Computed values

* α-cristobalite SiO2(101) with a single-silanol density of 4.9 nm⁻², band of the O-H stretch of OH bonded to Hf and Si (one mode per cell) at the reacting site after the step La-O-H* + HfCl4 → La-O-HfCl3* + HCl (earlier: LaCp3 binds at O-H and loses Cp as CpH, then H2O replaces the grafted group's Cp with OH, releasing CpH (twice)), 1.6 nm² supercell: r2SCAN+rVV10 (remark: not checked against measurements; the product may have lower forms) per-cell infrared absorption intensity for light polarized normal to the surface 8.5 km/mol